First-principles data

Task: estimate the r2SCAN meta-GGA result for Mg2PuCe6 (No. 12).
Answer: on-site magnetic moment m_Pu -0.13 Bohr magnetons and on-site magnetic moment m_Mg 0.04 Bohr magnetons

Q: What does r2SCAN meta-GGA give for ZnRu2La8 (No. 12)?
A: The on-site magnetic moment m_Ru is 0.03 Bohr magnetons.